Computed values

* AgCuAl4 (P3m1): WC (remark: doubtful) N(E) within ~0.2 eV of E_F 0.344 states/eV per atom
* RbNaTl2Si2 (P4mm): DFT (PBEsol) (remark: doubtful) N(E) within ~0.2 eV of E_F 0.267 states/eV per atom
* SrLaAu2P2 (P-3m1): SOGGA N(E) within ~0.2 eV of E_F 0.367 states/eV per atom
* Zr4TiGa (P4/mmm): optB88-vdW N(E) within ~0.2 eV of E_F 1.156 states/eV per atom
* Ta2Ge (I4/mcm), at the lattice parameters of Hf2Ge: mBEEF N(E) within ~0.2 eV of E_F 0.638 states/eV per atom
* Rh2CdHg3 (Cmmm): HISS+SOC N(E) within ~0.2 eV of E_F 0.237 states/eV per atom
* MnFe2Ni (I4/mmm): DFT (PBEsol) (remark: doubtful) N(E) within ~0.2 eV of E_F 0.948 states/eV per atom, ⟨v_F⟩ 2.644 10⁵ m/s, degree of spin polarisation around E_F -27.14 %, highest spin magnetic moment among all atomic sites 2.247 Bohr magnetons
* Gd2N (R-3m): DFT (PBEsol) N(E) within ~0.2 eV of E_F 0.815 states/eV per atom, ⟨v_F⟩ 2.649 10⁵ m/s, degree of spin polarisation around E_F -50.85 %, highest spin magnetic moment among all atomic sites 7.004 Bohr magnetons
* MgLu3C (Pm-3m), at the lattice parameters of MgY3C: WC+SOC N(E) within ~0.2 eV of E_F 1.136 states/eV per atom
* Gd2MnNi2 (Immm): HSE06 hybrid DFT (remark: doubtful: it relaxed to a cell whose proportions differ from the given one's by over 8%) N(E) within ~0.2 eV of E_F 0.565 states/eV per atom, degree of spin polarisation around E_F 12.23 %, highest spin magnetic moment among all atomic sites 7.381 Bohr magnetons
* Sr3YO (Pm-3m): HSE06 hybrid DFT N(E) within ~0.2 eV of E_F 0.784 states/eV per atom, modulus of rigidity (Hill average) 12.02 GPa, aggregate Young's modulus Y (VRH) 31.82 GPa, C11 32.97 GPa, C12 28.67 GPa, C44 30.52 GPa
* HfSnSe2Te2 (P-3m1), -3.6% strain along [0001], no Poisson relaxation: HSE06+D3(BJ) N(E) within ~0.2 eV of E_F 0.130 states/eV per atom
* SnGe (P-6m2), +1.5% strain along [0001], no Poisson relaxation: r2SCAN+SOC N(E) within ~0.2 eV of E_F 0.030 states/eV per atom, E(ε) − E(0) 2.457 meV/atom, uniaxial stress σ (positive in tension) 1.797 GPa
* HfTa (Fd-3m), on the lattice of HfW: HISS N(E) within ~0.2 eV of E_F 1.121 states/eV per atom, ⟨v_F⟩ 4.740 10⁵ m/s
* La5YIn2N2 (I4/mmm): r2SCAN+SOC N(E) within ~0.2 eV of E_F 0.459 states/eV per atom
* Al2RuCu (Fm-3m): vdW-DF2 N(E) within ~0.2 eV of E_F 0.444 states/eV per atom, ⟨v_F⟩ 6.460 10⁵ m/s
* A15 V3Sn, (001)-plane biaxial strain: +1%: DFT-LDA N(E) within ~0.2 eV of E_F 1.433 states/eV per atom, E(ε) − E(0) -1.189 meV/atom, mean in-plane normal stress in the tension-positive convention 0.847 GPa
* YV2Ge2 (I4/mmm): rSCAN N(E) within ~0.2 eV of E_F 0.358 states/eV per atom
* CdCu (P4/mmm): r2SCAN meta-GGA N(E) within ~0.2 eV of E_F 0.245 states/eV per atom, ⟨v_F⟩ 14.29 10⁵ m/s
* TiHfCAs (P-6m2): r2SCAN-L N(E) within ~0.2 eV of E_F 0.602 states/eV per atom
* W2Ru5Ag (Amm2): HSE06 hybrid DFT N(E) within ~0.2 eV of E_F 0.459 states/eV per atom
* NdIrSi3 (I4mm): DFT (PBEsol) N(E) within ~0.2 eV of E_F 1.096 states/eV per atom, degree of spin polarisation around E_F 74.40 %, highest spin magnetic moment among all atomic sites 3.167 Bohr magnetons
* TiMoN (P4/nmm): optB88-vdW N(E) within ~0.2 eV of E_F 0.621 states/eV per atom
* Cu (R-3m): TM N(E) within ~0.2 eV of E_F 0.301 states/eV per atom, ⟨v_F⟩ 10.13 10⁵ m/s, energy relative to the face-centred cubic (fcc) structure 4.98 meV/atom